Simulation summary

Q: What does HISS give for lithium incorporated on the gallium sublattice complexed with magnesium incorporated on the gallium sublattice in wurtzite gallium nitride in P63mc (μ_tot(q = -1) = 2 μB, μ_tot(q = -2) = 1 μB) (remark: the pair isn't bound at some charges; from an extrapolated curve; such barriers missed their lab check, and real ones can be far lower)?
A: The classical thermal barrier for electron capture from the 1D configuration-coordinate model, starting charge state -1 is 0.85 eV and the Eb,p (classical, CC diagram, q = -2 before capture) is 0.16 eV.

Q: What does PBEsol on HSE06 geometries give for palladium incorporated on the hafnium sublattice in monoclinic hafnium oxide (charge -1, spin 1/2, about C1 symmetry, nucleus: O with 3 Hf at 2.14 to 2.29 Å and 1 Pd at 2.19 Å, 2.19 Å from the atom with the most spin)?
A: The ¹⁷O A_iso is -11.5 MHz, the anisotropic ¹⁷O hyperfine coupling constant b (A∥ = a + 2b) is -2.85 MHz, the nuclear quadrupole coupling constant of ¹⁷O is -3.39 MHz and the N↑ − N↓ in the atom's Voronoi cell is 0.015 electrons.

Task: estimate the rev-vdW-DF2 on r²SCAN+rVV10 geometries result for one HF molecule in bond-switching model of amorphous SiO2 at normal density (at one cell's bottleneck, in a ring of 7 Si and 7 O atoms, centred 2.41 Å from the nearest atom of the undisturbed glass, closest contact H to O 1.66 Å) (remark: not checked against measurements; the glass is a bond-switching model).
Answer: percolation barrier for permeation through the glass, measured from the free gas -0.09 eV and ETS − E_min for diffusion (TS: highest point of the easiest path through the glass, min: lowest-energy site) 0.33 eV

Q: What does harmonic transition-state theory on RPBE//rev-vdW-DF2 give for the TiBr* to Ti* + Br* step over Al-terminated Al3Ti(110) pre-covered by Al(CH3) at 5.7 per nm² (simulation cell of 1.4 nm² in the surface plane) (remark: the layer rearranges into a lower form than its reference; the layer has a lower arrangement that the search missed; the barrier may be too high, as the path starts above the reactants' lowest state; the saddle has no imaginary mode on a rigid slab; counts from the reactant's rearranged layer; the top may be too high, as its layer is in a higher form than the reactant's; the search may have missed a lower arrangement of the layer)?
A: The log10(k1/s⁻¹), forward step, T = 200 °C is -5.4, the log10(k1/s⁻¹), forward step, T = 300 °C is -2.3 and the log10(k1/s⁻¹), forward step, T = 400 °C is -0.1.

Q: What does r²SCAN+rVV10 give for Ge(100) 2×1 with both atoms of every dimer bearing one H, and Cl in place of 6.3 H per nm² (lateral cell area of 1.28 nm²)?
A: The number of cleaved back bonds in the supercell is 0.

Q: What does r²SCAN ΔSCF on r²SCAN+rVV10 geometries give for a C atom (in C5H7O2; bonded to 3 H and C; one of 2 alike) of reacted acetylacetone (enol) (split into C5H7O2 (on In) and H (on O)) on fluorinated bixbyite In2O3(111), with 3.4 bridging F per nm² (coverage 0.56 per nm²) (remark: its lab check passed, but had no case like this; other products may be lower)?
A: The C 1s binding energy (referenced to the vacuum level of the adsorbate-free surface, calibrated to one measured line) is 290.22 eV.

Task: estimate the TASK on r²SCAN geometries result for InAlP2:Ge (P-4m2, [Ge] = 3.4×10²⁰ cm⁻³, 3.12% of Al sites) (ordered alloy, neutral dopants in a periodic supercell, undoped r2SCAN lattice parameters, without SOC) (remark: not checked against measurements; the band edge that is followed isn't the host's outermost in this method).
Answer: calculated host Eg without dopants 2.574 eV

Task: estimate the GGA-PBEsol result for the band of the Mo-C stretch of C bonded to three Mo and O (one mode per cell) at the reacting site after the step CoCp(CO)2 → Co(C5H5)(CO)* + CO* on uncovered (110) face of molybdenum (lateral cell size 1.1 nm²) (remark: the product may have lower forms).
Answer: mean bond length ⟨r⟩ of the stretching bonds 2.166 Å

Task: estimate the r²SCAN+rVV10//rev-vdW-DF2 result for RuCl2(CO)3* on Al-precovered Ru(0001), 13.2 Al nm⁻² (simulation cell of 1.59 nm² in the surface plane) (remark: the same calculation in rev-vdW-DF2 missed its lab check on clean surfaces; an adsorbed state may be short-lived; it may split as it lands; the search may have missed a lower arrangement of the layer; the clean surface's cell may differ in width).
Answer: adsorption energy relative to that on the clean surface (positive = destabilized) 1.18 eV

Task: estimate the HSE06-D3(BJ)//r²SCAN+rVV10 result for the etch step NF3(g) → F (on 1 C) + NF2 (near the surface, with no covalent bond to it) (NF3 breaking its N-F bond) on clean C(100)-(2×1) diamond with symmetric dimers (periodic slab with a lateral area of 1.01 nm²) (remark: a structure isn't fully relaxed; its k-points omit Γ, so the gap may be too wide; r2SCAN+rVV10's magnetism here may be an artefact).
Answer: calculated thin-slab band gap including surface states with the products adsorbed 2.57 eV

Q: What does harmonic transition-state theory on rev-vdW-DF2 give for the reaction CH3CH(CH3)OH* → CH3C(CH3)OH* + H* on Rh(111) precovered with 9.9 F per nm² (1.01 nm² cell) (remark: this method missed its lab check on clean surfaces' barriers; the barrier may be too high, as the path starts above the reactants' lowest state; only an estimate, as no saddle converged; may be too fast, as any rise to the separated fragments isn't counted)?
A: The log10(k1/s⁻¹), forward step, T = 200 °C is 2.4, the log10(k1/s⁻¹), forward step, T = 300 °C is 4.3 and the log10(k1/s⁻¹), forward step, T = 400 °C is 5.6.

Q: What does r²SCAN with HSE06 band edges give for Si on O's site in alpha-Al2O3 in R-3c (remark: an unsure finite-size correction)?
A: The reorganisation energy λ for hole capture by a centre of charge +3 is 1.75 eV, the average vibrational quantum for hole capture by a center of charge +3 is 70 meV, the lower limit on the Huang–Rhys factor for hole capture by a center of charge +3 is 24.8 and the ΔEb (classical, nonradiative hole capture, q = +3) is 0.91 eV.